Calculated properties

[TASK] an O vacancy with Mg in place of Hf beside it near the interface of monoclinic HfO2(001) on amorphous SiO2, 0.2 Å into the monoclinic HfO2 from interface 1 (remark: one site in one model; a metastable level in HSE06; the same calculation in HSE06 missed its lab check): trap energy above the monoclinic HfO2 valence band, -1/-2 transition = 3.43 eV